According to HSE06 on r2SCAN geometries, an O atom (bonded to 1 In, 1 Ga and 1 Zn; to 1 In, 1 Ga and 2 Zn without the defect; 3.59 Å from the defect) at interstitial H (charge -1; as a hydroxyl; nearest metals Ga at 2.4 Å, Zn at 2.6 Å, Ga at 2.6 Å, In at 2.7 Å and In at 2.9 Å) in non-crystalline InGaZnO4 formed by cooling at 3 kelvin per picosecond (remark: such values missed their lab check; a learned potential made the glass; metals trap two of the electrons, and in HSE06 such forms are almost never as stable as charge +1; includes a lasting rearrangement of the glass) has a C_Q(¹⁷O) of 4.26 MHz.
At the LAK on r2SCAN geometries level, an O atom (bonded to 1 In, 1 Ga and 1 Zn; 2.22 Å from the defect) at an O vacancy (charge +2; the missing O was bonded to 3 In and 1 Zn; nearest metals Zn at 2.1 Å, In at 2.2 Å, In at 2.8 Å, In at 2.9 Å and Ga at 3.1 Å) in non-crystalline In–Ga–Zn oxide with [In]:[Ga]:[Zn] = 2:1:1 (remark: such values missed their lab check; a learned potential made the glass; includes a lasting rearrangement of the glass) shows a C_Q(¹⁷O) of 3.62 MHz.
According to HSE06 on r2SCAN geometries, an O atom (bonded to 2 In and 1 Ga at 1.83 to 2.20 Å) in non-crystalline In–Ga–Zn oxide with [In]:[Ga]:[Zn] = 1:3:2 (defect-free, melt-quenched sample 7) (remark: such values missed their lab check; a learned potential made the glass) has a C_Q(¹⁷O) of 4.91 MHz.
According to LAK on r2SCAN geometries, an O atom (bonded to 2 In, 1 Ga and 1 Zn; 3.48 Å from the defect) at an O vacancy (charge 0; the missing O was bonded to 1 In, 1 Ga and 2 Zn; nearest metals Ga at 1.8 Å, Zn at 1.9 Å, Zn at 2.4 Å, In at 2.5 Å and In at 3.4 Å) in non-crystalline In–Ga–Zn oxide with [In]:[Ga]:[Zn] = 3:1:2 (remark: such values missed their lab check; a learned potential made the glass) has a C_Q(¹⁷O) of 3.95 MHz.
At the LAK on r2SCAN geometries level, an O atom (of a hydroxyl; neighbours In at 2.20 Å (which has 6 O), In at 2.21 Å (5 O), In at 2.36 Å (5 O); H at 0.989 Å; 0.99 Å from the defect) at interstitial H (charge -1; as a hydroxyl; nearest metals In at 2.2 Å, In at 2.4 Å, In at 2.5 Å, In at 3.0 Å and In at 3.4 Å) in glassy In2O3 (remark: such values missed their lab check; a learned potential made the glass; it may ionize in a larger cell; metals trap two of the electrons, and in HSE06 such forms are almost never as stable as charge +1) shows a C_Q(¹⁷O) of -4.88 MHz and an EFG tensor asymmetry of 0.39.